First-principles data

r²SCAN predicts that HfTi4Nb2Ga2 (space group I4/mmm) has a mean atomic volume of 17 Å³/atom.
r2SCAN+rVV10 gives Sr2PoTe4 (space group Cmmm, no. 65) a total magnetic moment per atom of 0.0 μ_B/atom.
PBE predicts that LaPS (space group Imm2, no. 44) has a ΔHf of -1.6 eV atom⁻¹.
r²SCAN predicts that ZrNbO4F (space group P222_1, no. 17) has a mean atomic volume of 13 Å³/atom.
r2SCAN+U gives CoMnO2 (space group Pmn2_1, no. 31) a current spin polarization P (maximized over direction) of 0.0 %, a largest altermagnetic band splitting of 0.00 eV, an avg. altermagnetic splitting ΔE_avg of 0.000 eV and a stabilization energy of the best altermagnetic state over the best non-altermagnetic state of -9.3 meV per magnetic atom.
r2SCAN+rVV10 gives Ag2SnSe3 (space group Cmc2_1, no. 36) a volumetric mass density of 5.78 g/cm³, an E_compound − E_competing phases of 33 meV/atom and an atomisation energy per atom of 3.24 eV atom⁻¹. Measurements on Ag2SnSe3 (cubic) find a density of 7.02 g/cm³ (synthesized at 6.5 GPa and 1000 C).
r²SCAN predicts that Li2Pd2Bi (space group R-3m, no. 166) has a ΔHf of -0.4 eV atom⁻¹.
PBE predicts that LiEuP (space group P6_3/mmc, no. 194) has a volumetric mass density of 5.16 g/cm³, an E_compound − E_competing phases of -35 meV/atom, an atomisation energy per atom of 3.38 eV atom⁻¹ and a D(EF) of 0.33 per eV per atom.
r2SCAN+U gives FeNbBr6 (space group C2, no. 5) a total magnetic moment per atom of 0.4 μ_B/atom.
r2SCAN+U gives WF3 (space group R-3c, no. 167) a volumetric mass density of 7.01 g/cm³ and an E_compound − E_competing phases of -33 meV/atom.
GLLB-SC predicts that Cs2PtHg (space group Fm-3m, no. 225) has a theoretical bandgap Eg from the GLLB-SC potential of 2.37 eV.
r²SCAN gives Na4SnS4 (space group P-42_1c, no. 114) a mean atomic volume of 24 Å³/atom.
r²SCAN gives ZrN (space group P6_3/mmc, no. 194) (no spin) a volumetric mass density of 7.12 g/cm³, an atomisation energy per atom of 7.05 eV atom⁻¹ and a D(EF) of 0.20 per eV per atom. In experiments on ZrN (NaCl type, Fm-3m), the density is 7.349 g/cm³ (X-ray density) and the cohesive energy is 7.48 eV per atom.
r²SCAN predicts that RbAgTe (space group Pmma, no. 51) has a volumetric mass density of 4.71 g/cm³, an E_compound − E_competing phases of 2 meV/atom and an atomisation energy per atom of 2.68 eV atom⁻¹.
r2SCAN+rVV10 gives AcZnNS (space group P63mc) a total magnetic moment per atom of 0.0 μ_B/atom.
r2SCAN+U gives Bi2FeCrO6 (space group C2/m, no. 12) a ΔHf of -1.7 eV atom⁻¹.